First-principles data

r2SCAN+D4 gives Y4ZrN3Cl4 (R-3m) a bulk modulus K of 50 GPa.
PBEsol gives MgRu2B2 (magnesium ruthenium boride) (P4/mbm, tetragonal) a bulk modulus K of 240 GPa.